Computed values

## hexafluorobutadiene adsorbed on bare monoclinic HfO2(001), coverage 0.95 per nm², reacted: split into C4F4 (on Hf and O) and 2 × F (on Hf), 2 C-F bonds opened
HSE06-D3//r2SCAN+rVV10 results
remark: not checked against measurements; the surface is metastable, as it has a lower form; other products may be lower
energy of reactive adsorption from the gas phase, negative for exothermic adsorption: -5.59 eV